Q: What does r2SCAN give for orthorhombic Co1 Si1 Y1 (Pnma) (remark: the crystal is unstable)?
A: The energy given off on taking up solid Cu is 0.20 eV per Cu atom.

Task: estimate the r2SCAN result for trigonal Co3 H1 Si6 (P-3m1) (remark: the crystal is unstable).
Answer: energy given off on taking up solid Cu 0.10 eV per Cu atom

Q: What does r2SCAN give for monoclinic N10 Sc5 Zr4 (C2/m)?
A: The energy given off on taking up solid Cu is 0.00 eV per Cu atom and the mass that the first step takes up as Cu is 0.0 %.

Q: What does r2SCAN give for monoclinic Ga2 O7 Ti2 (C2/m)?
A: The energy given off on taking up solid Cu is 0.00 eV per Cu atom and the mass that the first step takes up as Cu is 0.0 %.